We ran r2SCAN+rVV10 on monoclinic NiH4I2O10·6H2O (space group P2_1/c, no. 14) and found that its volume is 8.7 Å³/atom.
When triclinic Np6TlO18 (space group P1, no. 1) is calculated with r2SCAN+U, the volume is 18.2 Å³/atom.
We ran r2SCAN+rVV10 on orthorhombic CuLuSrTeSe2 (space group Cmcm, no. 63) and found that its volume is 25.7 Å³/atom.
When CeRuH6 (space group R-3m) is calculated with r2SCAN meta-GGA, the volume is 8.2 Å³/atom.
We ran r2SCAN+rVV10 on orthorhombic AlHg2KS4 (space group I222, no. 23) and found that its volume is 25.2 Å³/atom.
When rhombohedral MnAgTe2 (space group R-3m, no. 166) is calculated with r2SCAN meta-GGA, the volume is 24.6 Å³/atom.
We ran r2SCAN meta-GGA on tetragonal Ru4BaB4 (space group P4_2/n, no. 86) and found that its volume is 13.1 Å³/atom.
We ran r2SCAN meta-GGA on La2Cu3 (space group Cmcm) and found that its volume is 22.4 Å³/atom.